Within PET-OMat-S (machine-learned potential), Sc2Ga2AlN5 [R3m] is found to have an elastic stiffness coefficient c44 of 42.66 GPa, a Hill-averaged Poisson ratio of 0.309, an aggregate compressional wave velocity V_P of 7.482 km/s, a transverse wave speed c_T in a polycrystalline solid of 3.934 km/s and a Debye temperature from elastic constants of 561.1 K. Within r2SCAN, CoPd3 [P4/mmm] (+2% biaxial strain in the (001) plane) (remark: doubtful) is found to have a strain-induced change in total energy of 7.390 meV atom⁻¹. Within BEEF-vdW, L12 Pt3Pb is found to have a DOS near E_F (about ±0.2 eV) of 0.313 states/eV per atom and a Fermi-surface average of v_F of 2.714 10⁵ m/s. Measurements on ZnSe (P63mc) find a band gap of 2.83 eV (wurtzite, 300 K, direct). Within r2SCAN, wurtzite ZnSe [P6_3mc] is found to have a theoretical band gap of 1.92 eV. ScZnAlO4 [R3m] (+1.2% axial strain in the [0001] direction) was studied in rigid-ion Morse (force field), where its atomic volume equals 10.7 Å3/atom. Within LDA, BiScO2S [P4mm] (remark: without LO-TO splitting) is found to have a highest Γ-point phonon frequency of 556 cm⁻¹. Within r2SCAN, InGa2PBi2 [I-4m2] is found to have a ρ of 6.573 g/cm^3, an average nearest-neighbor distance of 2.629 Å, a lattice parameter a of 4.341 Å, a c of 18.86 Å and a mean bond length between the Bi site and its 4 nearest neighbours of 2.781 Å. MgBeZn4Te6 [P3m1] was studied in r2SCAN, where its average electron effective mass equals 0.14 m0. Within r²SCAN+D3(BJ)+SOC, La3ZnIn2 [P4/mmm] is found to have an atomic volume of 28.8 Å3/atom. CdI2-type HfS2 (-1.5% axial strain in the [11-20] direction) was studied in rev-vdW-DF2, where its strain-induced change in total energy equals 2.298 meV atom⁻¹ and its uniaxial stress σ (positive in tension) equals -2.150 GPa. Within r2SCAN, AuMnS2 [R-3m] (remark: doubtful: it relaxed to a cell whose proportions differ from the given one's by over 8%) is found to have an elastic stiffness coefficient c12 of 40.76 GPa, an elastic stiffness coefficient c13 of 60.22 GPa, an elastic stiffness coefficient c33 of 286.4 GPa, an elastic stiffness coefficient c44 of 6.60 GPa, a largest on-site spin moment of 3.953 Bohr magnetons and a Hill-averaged Poisson ratio of 0.410. Within GAM, Ga2Te3 [I4_1md] (remark: doubtful) is found to have a mean high-frequency relative permittivity of 7.485 and an isotropically averaged refractive index n(λ → ∞) of 2.736. Within PBEsol, TiNiPt3 [Cm] is found to have a DOS near E_F (about ±0.4 eV) of 1.179 states/eV per atom, a Hill shear modulus of 86.86 GPa, an isotropic Young's modulus in the Voigt–Reuss–Hill (VRH) scheme of 233.4 GPa, a highest Gamma-point phonon wavenumber of the calculated cell of 225.1 cm⁻¹, an energy of mixing ΔE_mix (reference states: TiNi4 and TiPt4, both in space group I4/m) of -37.28 meV atom⁻¹ and a Hill-averaged Poisson ratio of 0.344. Within MS2, ilmenite-type ZnSiO3 is found to have a theoretical E_g^dir of 4.380 eV. ZrHfN2 [P-6m2] was studied in PET-OMAD-S (machine-learned potential), where its Hill shear modulus equals 149.2 GPa, its isotropic Young's modulus in the Voigt–Reuss–Hill (VRH) scheme equals 369.6 GPa, its elastic stiffness coefficient c11 equals 445.1 GPa, its elastic stiffness coefficient c12 equals 149.4 GPa, its elastic stiffness coefficient c13 equals 119.1 GPa and its elastic stiffness coefficient c33 equals 457.5 GPa. Within PBEsol, MgBeCu2F8 [P-1] (remark: doubtful) is found to have an average electron effective mass of 6.40 m0.